Computed values

Formula, Symmetry, Case, Functional, Remark, Result
InGa2Bi3, P3m1, "neutral Bi-on-Ga antisite defect (site 2 of 2), 24-atom simulation cell", GGA-PBE, -, "avg. 1NN radial relaxation around the defect (+ outward, − inward) 0.265 Å; largest host-atom relaxation distance 0.300 Å"
AlTaO4, Pbcn, "neutral O vacancy (next to 1 Al and 2 Ta), 48-atom simulation cell", r²SCAN, -, "avg. 1NN radial relaxation around the defect (+ outward, − inward) -0.008 Å; largest host-atom relaxation distance 0.076 Å"
BaAl4, I4/mmm, "neutral Al vacancy (4-fold site), under +1.5% of biaxial strain in the (001) plane, 25-atom cell", DFT-LDA, doubtful, "avg. 1NN radial relaxation around the defect (+ outward, − inward) -0.044 Å"
Ga2NP, P3m1, "neutral P vacancy (site 1 of 2), 32-atom cell", r²SCAN, -, "avg. 1NN radial relaxation around the defect (+ outward, − inward) -0.109 Å; largest host-atom relaxation distance 0.501 Å"
WMo2CrN4, P3m1, "neutral Cr vacancy, 32-atom simulation cell", GGA-PBE, doubtful, "avg. 1NN radial relaxation around the defect (+ outward, − inward) 0.048 Å; largest host-atom relaxation distance 0.191 Å"
NaCrSe2, R-3m, "neutral Cr vacancy, 28-atom simulation cell", GGA-PBEsol, -, "avg. 1NN radial relaxation around the defect (+ outward, − inward) 0.151 Å; largest host-atom relaxation distance 0.162 Å"
TaNb2C3, P-3m1, "neutral C vacancy (next to 3 Nb and 3 Ta), 24-atom cell", GGA-PBE, -, "avg. 1NN radial relaxation around the defect (+ outward, − inward) 0.037 Å; largest host-atom relaxation distance 0.043 Å"
CoF2, P42/mnm, "neutral Co vacancy, 24-atom cell", GGA-PBEsol, -, "avg. 1NN radial relaxation around the defect (+ outward, − inward) 0.171 Å; largest host-atom relaxation distance 0.223 Å"
WTaO4, P-421m, "neutral O vacancy (next to 2 Ta and 1 W), 24-atom cell", r²SCAN, -, "avg. 1NN radial relaxation around the defect (+ outward, − inward) -0.137 Å; largest host-atom relaxation distance 0.366 Å"
D019 YAl3, P6_3/mmc, "neutral Al-on-Y antisite defect, 24-atom simulation cell", GGA-PBEsol, -, "avg. 1NN radial relaxation around the defect (+ outward, − inward) -0.130 Å; largest host-atom relaxation distance 0.240 Å"
Ge3Si, P-4m2, "neutral Ge vacancy (next to 4 Ge), 32-atom simulation cell", GGA-PBEsol, -, "avg. 1NN radial relaxation around the defect (+ outward, − inward) -0.346 Å; largest host-atom relaxation distance 0.436 Å"
HfW2Ti5C8, C2/m, "neutral Ti vacancy (site 3 of 3), 32-atom simulation cell", r²SCAN, -, "avg. 1NN radial relaxation around the defect (+ outward, − inward) 0.099 Å; largest host-atom relaxation distance 0.116 Å"
ZrTiO4, Pmc2_1, "neutral O vacancy (next to 2 Zr), 24-atom simulation cell", GGA-PBEsol, -, "avg. 1NN radial relaxation around the defect (+ outward, − inward) -0.119 Å; largest host-atom relaxation distance 0.509 Å"
Cd3ZnTe2Se2, Cmm2, "neutral Te-on-Zn antisite defect, 32-atom simulation cell", GGA-PBE, -, "avg. 1NN radial relaxation around the defect (+ outward, − inward) 0.281 Å; largest host-atom relaxation distance 0.611 Å"
Ge4SSe2Te, Pm, "neutral Ge-on-Te antisite defect, 32-atom simulation cell", r2SCAN+rVV10, -, "avg. 1NN radial relaxation around the defect (+ outward, − inward) -0.120 Å; largest host-atom relaxation distance 0.310 Å"
CdHgTe2, Cm, "neutral Hg vacancy (site 2 of 3), 36-atom cell", r²SCAN, -, "avg. 1NN radial relaxation around the defect (+ outward, − inward) -0.268 Å; largest host-atom relaxation distance 0.285 Å"